With r²SCAN molecular dynamics, we obtain for one impact of a neutral 5 eV F atom on F-passivated 2×1 Si(100) surface with each dimer atom capped by a single F (normal incidence at 0 K, aimed 0.1 Å off the highest Si, the path missing an F 1.5 Å above the top by 0.59 Å and a top-level Si by 0.10 Å, z measured downward from the host's highest atom, negative above it) (remark: one trajectory, not a mean) a distance of the incident particle from the nearest target atom 1.2 fs into the simulation of 2.83 Å, a distance of the incident particle from the nearest target atom 9.9 fs into the simulation of 2.22 Å, a distance of the incident particle from the nearest target atom 18.8 fs into the simulation of 1.66 Å, a distance of the incident particle from the nearest target atom 32.9 fs into the simulation of 1.81 Å, a distance of the incident particle from the nearest target atom 48.7 fs into the simulation of 2.24 Å and a distance of the incident particle from the nearest target atom 66.1 fs into the simulation of 2.00 Å.
With r²SCAN, we obtain for a Ga atom (bonded to 5 O; to 4 O without the defect; 3.66 Å from the defect) at an O vacancy holding two H (charge +2; as one H on metal and a hydroxyl; the missing O was bonded to 3 Ga; nearest metals Ga at 1.7 Å, Ga at 2.1 Å, Ga at 2.9 Å, Ga at 3.3 Å and Ga at 3.4 Å) in amorphous Ga2O3 (remark: such values missed their lab check; a learned potential made the glass) a NQCC C_Q for Ga-71 of -26.3 MHz and an EFG tensor asymmetry of 0.14.
Calculations on polar orthorhombic (Pca21) ZrO2 with Zn on 3.12% of the cation sites and compensating vacancies on 1.56% of the O sites ((001) film at +2% biaxial strain, one quasi-random Zr31ZnO63 cell) with HSE06 on r²SCAN+rVV10 geometries (remark: not checked against measurements) yield a calculated electronic band gap (counting any defect levels) of 5.00 eV.
With HISS + transition-state theory with a kT/h prefactor, we obtain for an N vacancy near the interface of SiO2 on the polar faces of Al0.25Ga0.75N (3.9 Å into the Al0.25Ga0.75N from interface 1, the metal face, (0001), of Al0.25Ga0.75N against SiO2, total charge +2, reaction: H in the N vacancy → the vacancy + H on a nearby anion) (remark: one path at one site in one model; not checked against measurements) a decadic logarithm of the forward rate constant in 1/s, corrected for zero-point energy, at 125 °C of -17.2 and a decadic logarithm of the forward rate constant in 1/s, corrected for zero-point energy, at 400 °C of -4.7.
With r²SCAN on HSE06 geometries, we obtain for Al on Zr's site next to interstitial H in monoclinic ZrO2 (space group P21/c) (charge +1, spin 1/2, about C1 symmetry, nucleus: Zr with 7 O at 2.02 to 2.33 Å, 2.14 Å from the atom with the most spin) (remark: a lower, rearranged state exists; the isotropic part lacks core polarization; in a test radical the isotropic part was over 25% off the all-electron value) a b(⁹¹Zr) (axial hf coupling, A∥ = a + 2b) of -0.32 MHz.
Calculations on the reaction Si-O + NH3 → Si-NH2 + H-O of one molecule with one Si-O bond in vitreous Zn2SiO4 (for one 1.6 Å Si–O bond chosen for a low-energy transition state, attacked Si bonded to 4 O, leaving O bonded to 1 Si and 1 Zn with a bond angle of 109°) with r²SCAN+rVV10 (remark: this method missed its lab check on reaction energies; a learned potential made the glass; other bonds change too; the search is unsure in glasses with a metal; includes a lasting rearrangement of the glass) yield a Δ_rG at 25 °C and gas partial pressures of 1 bar each of 0.23 eV, a Δ_rG at 400 °C and gas partial pressures of 1 bar each of 0.89 eV and a Δ_rG at 900 °C and gas partial pressures of 1 bar each of 1.71 eV.
Calculations on a loss peak (mostly the O-H stretch of weakly hydrogen-bonded OH bonded to two Al) in the infrared difference spectrum (after less before, reacting groups only, field normal to the surface, 20 cm-1 line width) of the step O-H* + (O)2MoF4* → (O)3MoF3* + HF (earlier: MoF6 binds at O-H and loses F as HF, then the grafted group loses F as HF to another O-H) on hydroxylated α-Al2O3(0001), with 15.3 bridging OH per nm² (1.4 nm² cell) with r²SCAN+rVV10 (remark: not checked against measurements; the product may have lower forms) yield an integrated IR intensity of a single line as high as the loss peak, per cell of 18 km/mol.
Calculations on O vacancy in the vicinity of the a-SiO2/a-Al2O3 interface (a-Al2O3 side of interface 1, d = 1.2 Å) with HISS (remark: one site in one model; the glass itself may hold the carrier; the defect moves or rebonds away from this site; the same calculation in HSE06 missed its lab check) yield a (0/-2) charge transition level above the VBM of amorphous Al2O3 of 5.97 eV.